{"formula": "bare Si0.5Ge0.5(100), with buckled dimers (p(2×2))", "case": "Pt atom (in C8H13Pt; bonded to 3 C, and to Ge of the surface) of reacted Pt(MeCp)Me3 (split into C8H13Pt (on Ge and Si) and CH3 (on Si)), coverage 0.82 per nm²", "xc": "r2SCAN on r2SCAN+rVV10 geometries", "remark": "one random arrangement of the alloy; other products may be lower", "Bader charge of Pt (ground state) [e]": 0.13}
{"formula": "substitutional Pt on the W site in amorphous WSi2", "case": "site average", "xc": "r2SCAN", "remark": "a learned potential made the glass", "Bader charge of Pt [e]": -1.47, "Bader volume of Pt [Å³]": 20.3, "magnetic moment of Pt [μB]": 0, "distance from Pt to its nearest atom [Å]": 2.40}